Calculated properties

Within DFT-HSE06, a substitutional Lu impurity at the Ba site (Lu_Ba) in double perovskite Ba2CdReO6 (1-in-8 replacement) is found to have a total spin moment per cell of 5 μB and a highest spin moment of any atom of 0.998 μB. A (001)-oriented surface of La2NTe (P4/nmm, #129) (9.3 Å thin film) was studied in DFT-PBEsol, where its near-Fermi-level density of states (DOS, window half-width ≈ 0.2 eV) equals 0.488 states/eV per atom. A (11-20) slab of SrAlSiH (thickness of about 8 Å, with substitution of the outermost H by Br) was studied in mBEEF, where its calculated smallest direct gap equals 1.250 eV. A nanosheet of GeBiGaTe4 (C2/m, #12) (1-layer slab) was studied in r²SCAN+rVV10 (remark: doubtful: the cells may differ in a second way, such as a distortion that only some of them made, so their differences needn't come from the stated change), where its cleaving energy equals 0.31 J/m^2. Within DFT-r2SCAN, a substitutional Sb impurity at the Sn site (Sb_Sn) in ordered Si0.5Ge0.25Sn0.25 (Imm2, #44) (1-in-8 replacement) is found to have a lattice parameter a of 4.088 Å, a cell length b of 13.42 Å, a length of lattice vector c of 7.063 Å, an avg. dopant–NN distance (4 neighbors) of 2.655 Å and an atomic volume change ΔΩ/Ω0 of 0.222 %. Within DFT-r2SCAN, a neutral S-on-Cd antisite defect (S_Cd) in CdZn3S2Se2 (Pm, #6) (32 atoms per supercell, pure elements as reference) is found to have a ΔEf of 3.71 eV. A substitutional Br impurity at the Se site (Br_Se) (site 3 of 3) in Mg2Zn4S3Se3 (Pm, #6) (1-in-6 replacement) was studied in SevenNet-l3i5 (machine-learned potential), where its substitutional energy equals 0.23 eV. Within MS-PBEl, TaWN (P31m) is found to have a near-Fermi-level density of states (DOS, window half-width ≈ 0.2 eV) of 0.477 states/eV per atom. Within DFT-r2SCAN, a substitutional C impurity at the Se site (C_Se) in B1 ScSe (1-in-16 replacement) is found to have a lattice parameter a of 5.432 Å, an avg. dopant–NN distance (6 neighbors) of 2.310 Å and an atomic volume change ΔΩ/Ω0 of -1.578 %. A sheet of TaSiTe (P4/nmm) (3 layers) was studied in rVV10, where its near-Fermi-level density of states (DOS, window half-width ≈ 0.2 eV) equals 0.437 states/eV per atom. Within WC, the (100) surface of Ca2CdAsSb (Cmc21) (6.6 Å film) is found to have a calculated smallest direct gap of 0.294 eV. A (010) slab of MnFe3Co (~8 Å thick, indexed on the ordered crystal's axes, outermost Mn replaced by Pt) was studied in DFT-PBEsol, where its calculated E_gap equals 0.00 eV. A substitutional Br impurity at the S site (Br_S) (site 3 of 3) in ordered MoS1.5Se0.5 (P-6m2, #187) (1-in-18 replacement) was studied in r²SCAN+D3(BJ), where its lattice parameter a equals 3.209 Å, its length of lattice vector c equals 25.19 Å, its avg. dopant–NN distance (3 neighbors) equals 2.660 Å and its atomic volume change ΔΩ/Ω0 equals 1.196 %. Ca4HfPtO8 (P2/m, #10) was studied in DFT-r2SCAN, where its volume equals 12.9 Å³/atom. A (100)-oriented surface of Pd7CuAs2 (I4/mmm, #139) (5.9 Å thin film) was studied in DFT-r2SCAN, where its work function φ equals 4.65 eV. Within DFT-HSE06, a substitutional S impurity at the Br site (S_Br) in Rb2PtBr2I4 (I4/mmm, #139) (1-in-8 replacement) (remark: doubtful: the cell's symmetry or starting geometry may have kept it from a lower structure) is found to have a calculated largest Eg near the Fermi energy of 1.243 eV and a calculated highest occupied to lowest unoccupied eigenvalue gap of 1.243 eV. A neutral vacant Cu site (Va_Cu) in BaSr2Cu (R3m, #160) (simulation box of 28 atoms) was studied in SOGGA11, where its near-Fermi-level density of states (DOS, window half-width ≈ 0.4 eV) equals 1.154 states/eV per atom. A (100)-oriented surface of CsNa2TaS4 (I-42m, #121) (14.4 Å thin film) was studied in DFT-HSE06, where its calculated E_gap equals 3.34 eV. ZrTi5NbN7 (Cm, #8) was studied in DFT-HSE06, where its near-Fermi-level density of states (DOS, window half-width ≈ 0.4 eV) equals 0.327 states/eV per atom. Within r²SCAN+D3(BJ), a (100)-oriented surface of Rh5Ge2Si (Pbam, #55) (13.4 Å thin film) is found to have a work function φ of 4.53 eV. Within DFT-r2SCAN, a neutral vacant Zn site (Va_Zn) in TiCoNiZn (F-43m, #216) (32 atoms per supercell, pure elements as reference) is found to have a ΔEf of 2.48 eV. A substitutional Pd impurity at the Pt site (Pd_Pt) (next to 1 Au and 11 Pt) in Pt8Au (I4/mmm, #139) (1-in-24 replacement) was studied in SevenNet-0 (machine-learned potential), where its substitutional energy equals -0.16 eV. Within HISS, spodumene (LiAlSi2O6) is found to have a calculated E_gap of 8.71 eV. Within DFT-HSE06, La2Ni2Ga (C2/c, #15) is found to have a calculated E_gap of 0.00 eV.